DFT results

Hg₃Se₂Cl₂ (space group I2₁3), P_Se center, 1 in 8 by PBEsol+D3(BJ) → M_tot per cell 1 μB, highest spin moment of any atom 0.467 μB